Calculated properties

[RPA@PBEsol//r²SCAN+rVV10] SiH4 adsorbed on hydroxylated wurtzite ZnO(0001), with 5.6 bridging OH per nm², coverage 0.92 per nm², intact (remark: not checked against measurements; the slab has an unscreened polarization field; at best metastable, as a reacted form is lower in r2SCAN+rVV10; a bond of the surface opens): E_ads (negative for stable adsorption) = -0.36 eV
[optB88-vdW//rev-vdW-DF2] atomic Br coadsorbed with 8.9 preadsorbed C atoms per nm² on Mo(110), 1.12 nm² surface supercell (remark: the same calculation in rev-vdW-DF2 missed its lab check on clean surfaces; the surface itself rearranges; the layer rearranges into a lower form than its reference; the layer has a lower arrangement that the search missed; may include a further rebuilding of the surface): adsorption energy (negative values indicate binding) = -4.12 eV, change in adsorption energy relative to the clean surface (positive = weaker binding) = -0.11 eV
[rev-vdW-DF2] Hacac adsorbed on Si-terminated CoSi2(111), Hacac: acetylacetone (enol) (remark: this method missed its lab check): adsorption energy (negative values indicate binding) = -0.88 eV, formation energy (gas-phase references: CH4, H2O, H2) = 4.42 eV
[optB88-vdW//rev-vdW-DF2] adsorbed SiCl3N(C(CH3)(NCH(CH3)2))(CH(CH3)2) on the silicon-terminated (111) surface of NiSi2 (remark: the same calculation in rev-vdW-DF2 missed its lab check; a lower, chelated state may have been missed): adsorption energy (negative values indicate binding) = -0.61 eV, formation energy against CH4(g), NH3(g), SiH4(g), HCl(g) and H2(g) = 2.92 eV
[rev-vdW-DF2//r²SCAN+rVV10] SiH2Cl2 on clean GaN(10-10), intact molecule, surface coverage 1.01 nm^-2 (remark: not checked against measurements; at best metastable, as a reacted form is lower in r2SCAN+rVV10): E_ads (negative for stable adsorption) = -0.61 eV
[rev-vdW-DF2] SiH3(NiPr2) adsorbate on a clean NiSi(010) substrate, space group Pnma (No. 62, standard setting), b shortest, intact molecule, surface coverage 0.89 nm^-2 (remark: not checked against measurements; may include a relaxation of the slab itself; the thin slab distorts; the surface is metastable, as it has a lower form): E_ads (negative for stable adsorption) = -1.47 eV
[vdW-DF2] SiH3(NMe2) adsorbed on bare TiN(100), coverage 0.86 per nm², intact (remark: the same calculation in r2SCAN+rVV10 missed its lab check): E_ads (negative for stable adsorption) = -0.89 eV
[r²SCAN+rVV10] SiMe4 adsorbed on bare monoclinic ZrO2(-111), intact molecule, surface coverage 0.75 nm^-2 (remark: not checked against measurements): E_ads (negative for stable adsorption) = -0.67 eV
[ωB97M-V//r²SCAN+rVV10] Ta(NMe2)5 adsorbed on dried amorphous SiO2, with strained, exposed Si and 1.4 free OH per nm², intact molecule, surface coverage 0.69 nm^-2 (remark: the same calculation in r2SCAN+rVV10 missed its lab check; one small patch, and a learned potential made the glass; the surface is metastable, as it has a lower form; at best metastable, as a reacted form is lower in r2SCAN+rVV10): E_ads (negative for stable adsorption) = -1.95 eV
[rev-vdW-DF2] EtSH adsorbed on bare θ-TaN(0001), ending in Ta, intact molecule, surface coverage 1.12 nm^-2 (remark: the same calculation in r2SCAN+rVV10 missed its lab check; the surface is metastable, as it has a lower form; at best metastable, as a reacted form is lower in r2SCAN+rVV10): E_ads (negative for stable adsorption) = -2.16 eV
[rev-vdW-DF2//r²SCAN+rVV10] Si(nPr)Cl3 adsorbed on bare Cu2O(111), intact molecule, surface coverage 0.81 nm^-2 (remark: not checked against measurements; at best metastable, as a reacted form is lower in r2SCAN+rVV10): E_ads (negative for stable adsorption) = -0.88 eV
[HSE06-D3//r²SCAN+rVV10] EtOH adsorbed on Si0.5Ge0.5(100)-(2×1), with one H on each dimer atom, coverage 0.82 per nm², intact (remark: not checked against measurements; one random arrangement of the alloy): E_ads (negative for stable adsorption) = -0.35 eV